Calculated properties

the reaction CO* → C* + O* on Mo/N-terminated β-Mo2N(001) by RPBE//rev-vdW-DF2 (remark: not checked against measurements) => surface reaction energy ΔE, each adsorbate in its own cell -0.82 eV
C–C bond cleavage in star-shaped C4* to give CCC* + C* on the Ir(111) surface, star-C4: three bare carbon atoms around a fourth by optB88-vdW//rev-vdW-DF2 (remark: not checked against measurements) => surface reaction energy ΔE, each adsorbate in its own cell -0.31 eV
reaction Cu(dmap)2* → Cu(dmap)* + dmap* on Al-terminated θ-CuAl2(001), dmap: 1-dimethylamino-2-propoxide by rev-vdW-DF2 (remark: this method puts whole depositions too far uphill) => surface reaction energy ΔE, each adsorbate in its own cell -1.23 eV
surface reaction Al(CH3CH(CH2)CH3)2(acac)(ads) → Al(CH3CH(CH2)CH3)2(ads) + acac(ads) on Al/Sc-terminated Al3Sc(111), acac: acetylacetonate by r²SCAN+rVV10//rev-vdW-DF2 (remark: this method puts whole depositions too far uphill) => surface reaction energy ΔE, each adsorbate in its own cell -0.18 eV
conversion of *cyclo[C(CH2CH3)(O)CHCHCHCH] to *EtCp and *O on the (211) facet of Rh by optB88-vdW//rev-vdW-DF2 (remark: not checked against measurements) => surface reaction energy ΔE, each adsorbate in its own cell -0.98 eV
Ge-terminated Si(001)-(2×1), clean apart from the reaction site, with Ge as the top atomic layer, reaction SiCl3* → SiCl2* + Cl* (decomposition of an adsorbed fragment; the group's Cl moves to a surface Ge atom that is two bonds from its site, and its Si atom bonds to a surface Ge atom that is two bonds from its site) at the two atoms of one dimer (Ge-SiCl3 and Ge-Cl), 2.36 nm² surface cell by RPBE//r²SCAN+rVV10 (remark: not checked against measurements) => reaction energy to the product, at the best site found 0.16 eV
CH3NC(CH3)(O)NCH3* + O* → CH3NC(CH3)(O)NCH2* + OH* on Co(0001) by rev-vdW-DF2 (remark: not checked against measurements) => surface reaction energy ΔE, each adsorbate in its own cell 0.16 eV
elementary step Al(Me-AMD)Cl* → Al(Me-AMD)* + Cl* over the Al–Rh-terminated (110) surface of RhAl, Me-amd: N,N'-dimethylacetamidinate by RPBE//rev-vdW-DF2 (remark: this method puts whole depositions too far uphill) => surface reaction energy ΔE, each adsorbate in its own cell -0.19 eV
clean molybdenum (110) surface, reaction HfCl4 → HfCl3* + Cl* at a full inhibitor layer of butanal (bound by butanal → C4H7O* + ½ H2; 5.9 per nm²), 1.54 nm² supercell by optB88-vdW//r²SCAN+rVV10 (remark: not checked against measurements; a product has no bond to the surface, and might desorb; includes a rearrangement of the surface) => ΔEr for forming the adsorbed products from the non-interacting reactants -1.02 eV
cleavage of CH3CH(O)CH2N(CH2)CH2* into CH3CH(O)CH2NCH2* and CH2* on δ-Ni2Si(100) terminated by Ni (axis convention b < a < c) by rev-vdW-DF2 (remark: not checked against measurements) => surface reaction energy ΔE, each adsorbate in its own cell 0.23 eV
RuF2* + H* → RuF* + HF* on Ru(0001) by RPBE//rev-vdW-DF2 (remark: this method puts whole depositions too far uphill) => surface reaction energy ΔE, each adsorbate in its own cell 0.19 eV
clean tungsten (110) surface, reaction [I]* + Hf(NMe2)4 → NMe2* + [I]Hf(NMe2)3 (Hf(NMe2)4 = tetrakis(dimethylamido)hafnium) at a full inhibitor layer of iodoethane (bound by EtI → C2H4* + I* + ½ H2; 2.7 per nm²), 1.48 nm² supercell by r²SCAN+rVV10 (remark: not checked against measurements; the separated products may be too high) => reaction energy including product desorption, relative to the separated reactants 0.66 eV
amorphous HfO2 surface with an OH density of 6.7 nm⁻², reaction APTES → Si(OEt)2(C3H8N)* + OEt* (with further changes of bonds; APTES = (3-aminopropyl)triethoxysilane), 1.19 nm² supercell by ωB97M-V//r²SCAN+rVV10 (remark: not checked against measurements; one patch of a glass that a learned potential made; other bonds change too) => ΔEr for forming the adsorbed products from the non-interacting reactants -2.66 eV
Ge(100)-(2×1), with one H on each dimer atom, etch step (*Ge)GeH3 + H(g) → *Ge• + GeH4(g) (H• breaking the last Ge-Ge back bond; once the site has reacted with 2 H2), 1.28 nm² cell by rev-vdW-DF2//r²SCAN+rVV10 (remark: not checked against measurements; may include the relief of strain in an etched pit) => energy of reaction for infinitely separated reactants and products -1.58 eV, energy change on forming the adsorbed products from the separated reactants -1.85 eV, desorption energy E_des of the volatile product 0.27 eV
the reaction Ni(CH2CHCH2)(Cp)* → Ni(CH2CHCH2)* + (Cp)* on Si-terminated NiSi2(111) by rev-vdW-DF2 (remark: this method puts whole depositions too far uphill) => surface reaction energy ΔE, each adsorbate in its own cell -1.26 eV
SiH2SiH2(ads) → 2 SiH2(ads) on Mo5Si3(110) with Si termination by r²SCAN+rVV10//rev-vdW-DF2 (remark: not checked against measurements) => surface reaction energy ΔE, each adsorbate in its own cell -0.02 eV